Simulation summary

Compound & Symmetry & Theory & Modulus of elasticity in shear [GPa] & Young's modulus (Y) [GPa] \\
\hline
TcNiSbO₇ & P-3, #147 & r2SCAN+U+rVV10 & 36 & 90 \\